compound & space group & case & method & remark & result \\
\hline
alpha-aluminium oxide & R$\bar{3}$c & native oxygen interstitial complexed with a native oxygen interstitial, charge 0, atom: O with 1 O at 1.38 Å and 2 Al at 1.75 to 1.80 Å, part of the defect & r2SCAN meta-GGA & - & QTAIM atomic charge of O in the ground state -0.86 e; change in O Bader charge relative to the perfect crystal 0.81 e \\
InGaZnO$_4$ (IGZO) & P2/m & aluminum substituting for gallium complexed with aluminum substituting for gallium, Ga and Zn ordered in rows, charge 0 & r2SCAN meta-GGA & - & Bader charge of one O atom 0.8 Å from the defect center -1.56 e; mean Bader charge on 2 O atoms at 2.4 Å from the defect centre -1.44 e; mean Bader charge on 2 O atoms at 2.5 Å from the defect centre -1.41 e; mean Bader charge on 2 O atoms at 2.6 Å from the defect centre -1.37 e; Bader charge of one Zn atom 2.7 Å from the defect center 1.32 e; mean Bader charge on 2 O atoms at 3.3 Å from the defect centre -1.43 e \\
clean Pt(111) surface & - & O atom (in C5MoO5; bonded to C; O-C 1.16 Å; one of 3 alike) of the adsorbed product of the step Mo(CO)6 → Mo(CO)5* + CO*, coverage 0.94 per nm² & r2SCAN on r2SCAN+rVV10 geometries & the program warned about the relaxation's electronic state; the product may have lower forms & Q$_{Bader}$ of O (ground state) -1.12 e; atoms-in-molecules (AIM) charge on O with the core vacancy present and its charge counted -0.73 e; adsorbate Bader electron gain in the core-hole state (overstates charge transfer) 0.84; full span of initial-state O 1s XPS shifts within the set of like atoms (highest − lowest) 0.19 eV \\
low quartz (silicon dioxide) & - & boron substituting for silicon complexed with arsenic substituting for silicon, charge 0, atom: O with 1 As at 1.64 Å and 1 B at 1.71 Å, 1.6 Å from the defect & r2SCAN meta-GGA & - & QTAIM atomic charge of O in the ground state -1.17 e; change in O Bader charge relative to the perfect crystal 0.45 e \\
hydroxylated monoclinic HfO2(-111), with 2.3 terminal OH and 2.3 bridging OH per nm² & - & O atom (bonded to C and Si) of intact adsorbed SiPh(OMe)3, coverage 0.76 per nm² & r2SCAN on r2SCAN+rVV10 geometries & - & Q$_{Bader}$ of O (ground state) -1.38 e; atoms-in-molecules (AIM) charge on O with the core vacancy present and its charge counted -0.78 e; adsorbate Bader electron gain in the core-hole state (overstates charge transfer) 0.13 \\
clean Al(111) surface & - & O atom (bonded to C) of intact adsorbed CO, coverage 0.91 per nm² & r2SCAN on r2SCAN+rVV10 geometries & - & Q$_{Bader}$ of O (ground state) -1.11 e; atoms-in-molecules (AIM) charge on O with the core vacancy present and its charge counted -0.73 e; adsorbate Bader electron gain in the core-hole state (overstates charge transfer) 1.11 \\
cubic indium sesquioxide & - & vacant oxygen site, charge +2, atom: O with 4 In at 2.06 to 2.43 Å, 2.8 Å from the defect & r2SCAN meta-GGA & - & QTAIM atomic charge of O in the ground state -1.28 e; change in O Bader charge relative to the perfect crystal 0.01 e \\
clean ($\bar{1}$11) face of ZrO$_2$ in the monoclinic phase & - & surface O atom (bonded to 2 Zr, and to Hf of the adsorbate; 0.1 Å below the adsorbate-free surface's top heavy atom; one of 2 alike) beside the adsorbed product of the step HfCl3* → HfCl2* + Cl* (earlier: HfCl4 dissociates at its bond to Cl), coverage 0.75 per nm² & r2SCAN on r2SCAN+rVV10 geometries & the product may have lower forms & Q$_{Bader}$ of O (ground state) -1.31 e; atoms-in-molecules (AIM) charge on O with the core vacancy present and its charge counted -0.81 e \\
O-covered Ir(111) (0.25 ML, fcc sites, 2×2) & - & surface O atom (bonded to 2 Ir, and to Ta of the adsorbate; 0.5 Å above the adsorbate-free surface's top heavy atom) beside reacted Ta(NMe2)5 (split into C10H28N5Ta (on Ir and O) and 2 × H (on Ir)), coverage 0.98 per nm² & r2SCAN on r2SCAN+rVV10 geometries & other products may be lower & Q$_{Bader}$ of O (ground state) -1.04 e; atoms-in-molecules (AIM) charge on O with the core vacancy present and its charge counted -0.73 e \\
beta-gallia & C2/m & tin substituting for gallium complexed with nitrogen substituting for oxygen, charge 0, on the O site with 4 Ga at 1.87 to 2.07 Å and the Ga site with 6 O at 1.94 to 2.07 Å & r2SCAN meta-GGA & - & mean Bader charge on 2 O atoms at 2.2 Å from the defect centre -1.31 e; Bader charge of one Ga atom 2.3 Å from the defect center 1.95 e; Bader charge of one O atom 2.4 Å from the defect center -1.31 e; Bader charge of one Ga atom 2.4 Å from the defect center 1.93 e; Bader charge of one O atom 2.5 Å from the defect center -1.31 e; Bader charge of one Ga atom 2.5 Å from the defect center 1.84 e \\
bare anatase TiO2(101) & - & O atom (bonded to H and C; donating an H bond to O) of intact adsorbed HCOOH, coverage 0.86 per nm² & r2SCAN on r2SCAN+rVV10 geometries & - & Q$_{Bader}$ of O (ground state) -1.23 e; atoms-in-molecules (AIM) charge on O with the core vacancy present and its charge counted -0.71 e; adsorbate Bader electron gain in the core-hole state (overstates charge transfer) 0.18 \\
AlN(10-10), with one OH on each top Al and one H on each top N & - & surface O atom (bonded to Al, and to Hf of the adsorbate; level with the adsorbate-free surface's top heavy atom) beside the adsorbed product of the step O-H* + HfCl4 → O-HfCl3* + HCl, coverage 1.08 per nm² & r2SCAN on r2SCAN+rVV10 geometries & the surface is metastable, as it has a lower form; the product may have lower forms & Q$_{Bader}$ of O (ground state) -1.39 e; atoms-in-molecules (AIM) charge on O with the core vacancy present and its charge counted -0.81 e \\